First-principles data

PBEsol run on Sc2Ru4GaAl (P4/mmm, #123), neutral Ga antisite on the Al site, 32-atom cell finished: DOS near EF (about ±0.4 eV) = 0.997 states/eV per atom
HSE06 run on CsAlH2(100) surface (Cmcm, #63), 11.9 Å film finished: computed Eg = 0.68 eV
r²SCAN+D3(BJ) run on In2Ga2SSe3 (Pm) finished: computed minimum direct band gap = 1.101 eV
r2SCAN run on RhZn2Ga (P6_3/mmc, #194), neutral Zn antisite on the Ga site, 32-atom cell finished: DOS near EF (about ±0.4 eV) = 0.428 states/eV per atom
HSE06 run on BaCo2S3 (Cmcm), N substituting for S (4-fold site), 1 in 12 (remark: doubtful: it includes the strain energy of another functional's geometry) finished: substitution energy E_sub = 2.21 eV
HISS run on Ga4Al4N7As (Cm, #8) finished: DOS near EF (about ±0.4 eV) = 0.008 states/eV per atom
PBEsol run on MgCd2Hf3N6 (P31m) finished: harmonic mean of the directional hole effective masses = 0.426 m_0, enthalpy of mixing ΔH_mix from the P3m1 end members MgHfN2 and CdHfN2 = -2.535 meV atom⁻¹
PBEsol run on FeAs4 (C2/m) finished: DOS near EF (about ±0.2 eV) = 0.086 states/eV per atom
SG4 run on CaPb4Se5 (I4/m, #87) finished: computed Eg = 0.91 eV
HSE06 run on YH6Cu3O6Cl3 (P-3m1, #164), F dopant on a Cl site (14-fold site), 1 in 6 (remark: not the ground state; doubtful) finished: computed largest energy gap near the Fermi level = 3.718 eV
r2SCAN run on LaZrAs (P4/nmm), neutral Zr vacancy, 24-atom cell, from the pure elements finished: ΔEf = 1.44 eV
PET-OMAD-S (machine-learned potential) run on Be2Mg4Te3Se2S (Cm) finished: polycrystalline shear modulus in the Voigt-Reuss-Hill approximation = 16.09 GPa, aggregate Young's modulus Y (VRH) = 43.30 GPa, highest Gamma-point phonon wavenumber of the calculated cell = 513.2 cm^-1, enthalpy of mixing ΔH_mix from the Cm end members BeMg2Te2Se and BeMg2SeS2 = -6.564 meV atom⁻¹, Poisson's ratio (Hill) = 0.345, polycrystalline longitudinal elastic wave velocity vl = 4.256 km s⁻¹
r2SCAN run on RhSn2 (I4/mcm, #140), Ni dopant on a Sn site, 1 in 16 (remark: doubtful) finished: substitution energy E_sub = 1.22 eV
r2SCAN run on WO3 (Pbcm, #57) finished: a = 3.911 angstrom, unit-cell parameter b = 7.663 angstrom, cell length c = 7.452 angstrom
DD-PBE0 run on Sr3SeTe2 (C2/m, #12), P dopant on a Se site, 1 in 5 finished: computed largest energy gap near the Fermi level = 1.399 eV, computed HOMO-LUMO gap = 1.103 eV, total spin moment ms of the cell = 1 Bohr magnetons, maximum spin magnetic moment on a single atom = 0.296 Bohr magnetons
PET-OMAD-S (machine-learned potential) run on BiSb3W2O12 (Cm, #8) finished: cell volume per atom = 13.7 Å³/atom
HSE06 run on CsKRb2Ca4As4 (I4mm, #107) finished: photon energy at which the absorption coefficient reaches 10 μm⁻¹ = 2.860 eV, reflectance at 589 nm = 20.67 %, 589 nm refractive index = 2.667, 589 nm extinction coefficient = 0.001, 193 nm refractive index = 1.029, 193 nm extinction coefficient = 1.317
PET-OMat-S+D3(BJ) (machine-learned potential) run on In2Al2GaAs4Sb (Imm2, #44) finished: polycrystalline longitudinal elastic wave velocity vl = 4.527 km s⁻¹, polycrystalline transverse sound velocity = 2.508 km s⁻¹, Debye temperature from elastic constants = 280.2 K
HISS+SOC run on SiSbSe3, neutral Se vacancy defect in a sheet, 30-atom cell finished: computed largest energy gap near the Fermi level = 1.342 eV, computed HOMO-LUMO gap = 1.342 eV
PBEsol+DMFT run on C15 NbCr2 (Fd-3m), In substituting for Nb, 1 in 8 finished: maximum PM-phase persistent d-shell moment = 0.221 Bohr magnetons, maximum short-time (τ = 0) d-shell moment = 2.017 Bohr magnetons
PBEsol run on Y2CuZnAs2O2 (P-4m2), neutral As vacancy, 32-atom cell finished: DOS near EF (about ±0.4 eV) = 0.207 states/eV per atom
HSE06 run on Ba2Ag3ZnAl4 (P-4m2, #115), neutral Ag antisite on the Al site (site 1 of 3), 40-atom cell, from the pure elements (remark: doubtful: it includes the strain energy of another functional's geometry) finished: ΔEf = 0.25 eV
vdW-DF-C09 run on Ir2RhCo3 (P3m1, #156) finished: magnetic moment per atom = 0.83 Bohr magnetons per atom
rev-vdW-DF2 run on TaSn3Te6Se2 (Pm) finished: DOS near EF (about ±0.4 eV) = 0.515 states/eV per atom